DFT-r2SCAN gives a neutral vacant zinc site (VZn) (site 4 of 5) in Mg3Zn5S5Te3 (space group No. 156) (48-site supercell) a mean outward displacement of first-shell atoms from the defect site of 0.039 Å and a max. displacement of host atoms of 0.329 Å. DFT-r2SCAN gives a neutral vacant platinum site (VPt) in MnPt2Cu5 (space group No. 55) (32-site supercell) a mean outward displacement of first-shell atoms from the defect site of -0.038 Å and a max. displacement of host atoms of 0.083 Å. DFT-r2SCAN predicts that a neutral vacant sulfur site (VS) in beta-CoSO4 (48-site supercell) (remark: not the ground state) has a mean outward displacement of first-shell atoms from the defect site of -0.002 Å and a max. displacement of host atoms of 0.678 Å. DFT-r2SCAN predicts that a neutral tin-on-indium antisite defect (SnIn) (site 2 of 4) in ordered In4.5Ga0.5Sn (space group No. 123) (24-site supercell) has a mean outward displacement of first-shell atoms from the defect site of 0.002 Å and a max. displacement of host atoms of 0.016 Å.